Calculated properties

Task: estimate the r²SCAN on r²SCAN+rVV10 geometries result for a free-standing (100) film of 6 cation layers cut from polar orthorhombic (Pca21) Hf0.5Zr0.5O2 (polar axis c, Hf and Zr in alternate planes, 1×2 cell, bare, doped with 2 La for Hf and 1 O vacancy per 51 Å² cell, dopants in the middle layers) (remark: not checked against measurements; the doped film is only metastable; its sign can depend on which middle layer the dopants took).
Answer: doping-induced change in the vacuum-level step (face with the higher undoped vacuum level minus face with the lower) -0.74 eV

Q: What does r²SCAN+rVV10 give for a slab model of the orthorhombic Pca21 HfO2 (001) surface (free-standing, 6 cation layers) (polar c axis, 1×2 supercell, 2 OH⁻ adsorbed on the positive surface and as many H⁺ on the negative, 2 Sc substituting for Hf and 1 O vacancy, all per 52 Å² cell, dopants in the central layers) (remark: not checked against measurements; sensitive to the arrangement of H; its sign can depend on which middle layer the dopants took)?
A: The change in vacuum-level offset upon doping (positive-polarization face minus negative-polarization face) is -1.45 eV.

Task: estimate the LDA on r²SCAN+rVV10 geometries result for a slab model of the orthorhombic Pca21 HfO2 (001) surface (free-standing, 6 cation layers) (polar c axis, 1×2 supercell, 2 OH⁻ adsorbed on the positive surface and as many H⁺ on the negative, 1 Mg substituting for Hf and 1 O vacancy, all per 52 Å² cell, dopants in the central layers) (remark: not checked against measurements; the doped film is only metastable; sensitive to the arrangement of H; its sign can depend on which middle layer the dopants took).
Answer: change in vacuum-level offset upon doping (positive-polarization face minus negative-polarization face) -0.03 eV

Q: What does LDA on r²SCAN+rVV10 geometries give for a slab model of the orthorhombic Pca21 HfO2 (001) surface (free-standing, 6 cation layers) (P ∥ c, 1×2 supercell of area 52 Å², 2 OH⁻/H⁺ adsorbate pairs on the +/− polar faces, 2 Sm on Hf sites plus 1 V_O, dopants in the first cation layer at the − face) (remark: not checked against measurements; sensitive to the arrangement of H)?
A: The change in vacuum-level offset upon doping (positive-polarization face minus negative-polarization face) is 0.28 eV.

Q: What does LDA on r²SCAN+rVV10 geometries give for a slab model of the orthorhombic Pca21 HfO2 (001) surface (free-standing, 6 cation layers) (polar c axis, 1×2 supercell, 2 OH⁻ adsorbed on the positive surface and as many H⁺ on the negative, 1 Ba substituting for Hf and 1 O vacancy, all per 52 Å² cell, dopants in the central layers) (remark: not checked against measurements; the doped film is only metastable; includes a lasting rearrangement of the host; sensitive to the arrangement of H; its sign can depend on which middle layer the dopants took)?
A: The change in vacuum-level offset upon doping (positive-polarization face minus negative-polarization face) is -0.40 eV.

Task: estimate the PBEsol on r²SCAN+rVV10 geometries result for a free-standing (001) film of 6 cation layers cut from polar orthorhombic (Pca21) ZrO2 (polar axis c, 1×2 cell, with 2 × (OH⁻ added on the positive face and H⁺ added on the negative face), doped with 1 Ti for Zr per 53 Å² cell, dopants in the middle layers) (remark: not checked against measurements; sensitive to the arrangement of H; its sign can depend on which middle layer the dopants took).
Answer: change in vacuum-level offset upon doping (positive-polarization face minus negative-polarization face) 0.04 eV